First-principles data

We ran r2SCAN+rVV10 on CsBr$_{2}$F [P4/mmm] and found that its elastic constant (C11) is 27.2 GPa, its elastic constant (C12) is 14.3 GPa, its elastic constant (C13) is 8.2 GPa, its elastic constant (C33) is 93.1 GPa, its elastic constant (C44) is 1.6 GPa and its elastic constant (C66) is 11.5 GPa.